{"formula": "gas-phase dissociative electron attachment e⁻ + SnHMe → SnMe⁻ + H", "xc": "r2SCAN-D4//ωB97X-D3(BJ)", "remark": "not checked against measurements", "thermochemical threshold E_th(0 K) [eV]": 1.49}
{"formula": "the gas-phase dissociative electron attachment e⁻ + Ni(CO) → Ni⁻ + CO", "xc": "r2SCAN-D4//ωB97X-D3(BJ)", "remark": "not checked against measurements; the double hybrid and the other functionals disagree", "thermochemical threshold E_th(0 K) [eV]": 1.05}
{"formula": "gas-phase dissociative electron attachment e⁻ + BH2(NHtBu) → BH(NHtBu) + H⁻", "xc": "CCSD(T)//ωB97X-D3(BJ)", "remark": "not checked against measurements", "thermochemical threshold E_th(0 K) [eV]": 3.76}
{"formula": "the gas-phase dissociative electron attachment e⁻ + RuO2I → RuO2 + I⁻", "xc": "PBE0-D3(BJ)//ωB97X-D3(BJ)", "remark": "not checked against measurements", "thermochemical threshold E_th(0 K) [eV]": -0.61}